We ran BEEF-vdW on Al5Co6Ta (space group Cmmm) and found that its magnetic moment is 0.20 μB per atom.
When a neutral P vacancy (site 3 of 4) in HfZr3P4 (space group P3m1) (32-atom cell) is calculated with r²SCAN, the mean outward shift of the defect site's first shell of neighbours is 0.032 Å and the largest shift of a host atom is 0.070 Å.
When Na2TlPS4 (space group I-42m) is calculated with DFT-LDA (remark: doubtful: it includes the strain energy of another functional's geometry), the formation energy is -0.79 eV per atom.
When the Ni3Ge2 (0001) surface (space group R-3m) (18.3 Å film) is calculated with HSE (remark: doubtful: it includes the strain energy of another functional's geometry), the surface energy is 1.45 J/m².
We ran DFT-LDA on NiSbAs (space group Pmn21) and found that its bulk modulus is 122 GPa.
When the Al6Fe5Mn (010) surface (space group Cmmm) (12.1 Å film) is calculated with r²SCAN (remark: doubtful), the work function is 4.51 eV.
We ran HSE on a (10-10) film of Mg3Y2Au4 (about 8 Å thick (on the ordered crystal's own axes)) and found that its work function is 3.24 eV.
When a film, in (010) orientation, of Ag2RbCl3 (about 8 Å thick (on the ordered crystal's own axes), with Au for the outermost Ag) is calculated with SCAN+rVV10, the ionization energy is 5.26 eV.
We ran GGA-PBEsol on the Cu5Ag (010) surface (space group Amm2) (3.9 Å film) and found that its density of states within about 0.2 eV of the Fermi level is 0.298 states/eV per atom.
When the perovskite calcium ruthenium trioxide (001) surface (10.6 Å film) is calculated with r²SCAN (remark: doubtful: the result may have an error that comes from the set-up or the analysis), the largest spin moment on one atom is 1.264 μB.
When AlPt4Sc2Ge (space group Amm2) is calculated with GGA-PBEsol, the volume is 16.2 Å³ per atom.
We ran GGA-PBEsol on a Pt_Ge^{×} center in PtGeTe (space group Pca21) (24-atom cell) and found that its calculated gap between filled and empty levels is 0.000 eV.